Computed values

[r2SCAN+rVV10] Tl2CdSe4 (space group I-4): minimum cadmium–selenium bond distance d_min = 2.65 Å, minimum thallium–selenium bond distance d_min = 2.67 Å
[r2SCAN] CaCd2NpO6 (space group R3, No. 146): size of the spin moment per neptunium atom with spin-orbit interaction included = 0.96 μ_B, net μ_spin (SOC) = 0.95 μB per formula unit
[r2SCAN+rVV10 shifted to the HSE06 gap] CdGaAlSe4 (space group I-4, No. 82): index of refraction at 589 nm for light polarized perpendicular to the c-axis = 2.65, RI at 589 nm (along c) = 2.64
[r2SCAN] Ba2HoReO6 (space group Fm-3m): 450 nm reflectance = 14 %, 550 nm reflectance = 10 %, 633 nm reflectance = 6 %, 650 nm reflectance = 5 %
[r2SCAN] SrMg3In2 (space group C2/m, No. 12): plasma frequency = 3.82 eV, √⟨v_F²⟩ = 6.37 ×10⁵ m/s, ρ0λ product = 22.9 ×10⁻¹⁶ Ω m², smallest principal plasma frequency = 2.80 eV, ωp,max = 4.48 eV, product of resistivity and electron mean free path along the most favourable axis = 16.7 ×10⁻¹⁶ Ω m²
[r2SCAN] PuRuGaH2 (space group Cmcm): 4s orbital population per Ga atom (occupied states) = 1.0, EF-referenced center of mass of the occupied Ga 4s partial DOS = -6.68 eV, 4p orbital population per Ga atom (occupied states) = 1.8, EF-referenced center of mass of the occupied Ga 4p partial DOS = -2.70 eV, 1s orbital population per H atom (occupied states) = 1.0, EF-referenced center of mass of the occupied H 1s partial DOS = -5.70 eV
[r2SCAN] Zr2TaAl (space group P4/mmm): 450 nm reflectance = 58 %, 550 nm reflectance = 50 %, 633 nm reflectance = 50 %, 650 nm reflectance = 51 %
[r2SCAN+rVV10] C11H11NOS2 (space group P-1, No. 2): ⟨q_Bader⟩(C) = 0.11 e, ⟨q_Bader⟩(H) = 0.09 e, ⟨q_Bader⟩(O) = -1.17 e, ⟨q_Bader⟩(N) = -1.33 e, ⟨q_Bader⟩(S) = 0.12 e
[r2SCAN + SOC] RbBa(BF4)F2 (space group P1, No. 1): r2SCAN Eg w/ SOC = 7.23 eV
[r2SCAN] Sc2Co4GaGe3 (space group P-4m2): average volume per atom = 14.6 A^3/atom
[r2SCAN] Mg2Pd (space group Fd-3m): mean Mg Bader volume = 7.5 Å3, mean Pd Bader volume = 39.5 Å3
[r2SCAN] Zr3GaN (space group Cmcm, No. 63) (remark: metallic, and in good metals electrons carry most of the heat): electronic thermal conductivity from the Wiedemann–Franz law at 300 K = 22 W/(m·K), Pugh's ratio B/G = 1.58, speed of longitudinal sound waves = 6.38 km/s, transverse sound velocity = 3.74 km/s, mean acoustic wave velocity = 4.14 km/s, TD = 478 K, minimum lattice thermal conductivity = 1.2 W/(m·K)
[r2SCAN] Sc5Co2PtIn2 (space group P4/mbm, No. 127): elastic constant C11 = 116 GPa, elastic constant C12 = 87.7 GPa, elastic constant C13 = 67.5 GPa, elastic constant C33 = 154 GPa, elastic constant C44 = 50.6 GPa, elastic constant C66 = 37.8 GPa
[r2SCAN shifted to the HSE06 gap] K2B12H12 (space group Fm-3): long-wavelength index of refraction = 1.70, high-frequency dielectric constant ε∞ = 2.88, refractive index at 589 nm = 1.72, Abbe's number = 42, direct absorption edge (α = 1 μm⁻¹) = 7.40 eV, calculated energy difference ΔE (absorption onset minus band gap) = 0.58 eV
[r2SCAN+rVV10] Ra2HfS4 (space group I4/mmm): electron effective mass in the ab plane = 0.20 m_e
[r2SCAN+rVV10] C6H2Cl4InN2S4 (space group Cmcm, No. 63): mean In Bader volume = 13.8 Å3, mean C Bader volume = 10.2 Å3, mean N Bader volume = 13.4 Å3, mean H Bader volume = 5.0 Å3, mean S Bader volume = 19.4 Å3, mean Cl Bader volume = 31.7 Å3